1. monoclinic tin germanide SnGe₃ in #9: r2SCAN density of states within about 0.4 eV of the Fermi level 0.178 states/eV per atom, energy of mixing from Sn and Ge in the Ia-3 structure 17.32 meV/atom
2. fcc Ir in Fm-3m: PBEsol density of states within about 0.4 eV of the Fermi level 0.854 states/eV per atom
3. NaSbTe2 in R-3m: PBEsol lattice constant a 4.357 Å, lattice constant c 22.53 Å, density 5.378 g/cm³, mean distance to the nearest neighbour 3.100 Å, shortest distance between two atoms 3.059 Å [expt.: NaSbTe2 (cubic, Fm-3m): density 5.24 g/cm³ (X-ray density, metastable, quenched)]
4. rhombohedral Cd₅S₃Se₂ in #160: PBE (remark: doubtful: it includes the strain energy of another functional's geometry) formation energy -0.6 eV per atom